DFT results

Task: estimate the r2SCAN result for chalcopyrite AgGaS2.
Answer: theoretical bandgap 1.6 eV
Measurements on it find a band gap of 2.7 eV (300 K, thermal gap).

Q: What does r2SCAN+U give for KNiSbO4 (Cm)?
A: The bulk modulus is 76 GPa.

Task: estimate the r2SCAN result for the (10-1) facet of TiTa5C6 (C2/m).
Answer: work function Φ 3.5 eV

Task: estimate the r2SCAN, of the electrons alone, at long wavelengths result for zinc-blende MgO.
Answer: double refraction 0.000 and refractive index n 1.687
When MgO (Fm-3m) is measured, the refractive index is 1.73 (at 589 nm).

Q: What does r2SCAN give for CuHg2GaS4 (I-42m)?
A: The cell volume per atom is 22 Å³ per atom.

Task: estimate the r2SCAN result for Hf2Se3 (Cc).
Answer: formation energy from the elements -1.4 eV/atom

Task: estimate the r2SCAN result for Mo3Sb7 (Im-3m).
Answer: spectral bandwidth of optical hyperbolicity 0.00 eV, chroma √(a*² + b*²) 2, CIE 1976 lightness (L*) 77.9, redness (a*) 1, yellowness (b*) -2 and minimum ħω_p over polarizations 2.32 eV

Task: estimate the Meep, on r2SCAN with the gap of HSE06 result for Cs2Mo3O10 (C2/c).
Answer: metalens zone efficiency at 532 nm 21.7 %